First-principles data

DFT-PBEsol run on ZrRhPtAu [Pmmm] finished: DOS within ~0.2 eV of E_F = 0.113 states/eV per atom